Simulation summary

- BaRh5V3 (Pnma): r²SCAN density 8.85 g/cc, formation energy ΔEcp relative to the most competing phases 202 meV/atom, cohesive energy 5.01 eV atom⁻¹, DOS(EF) 0.80 per eV per atom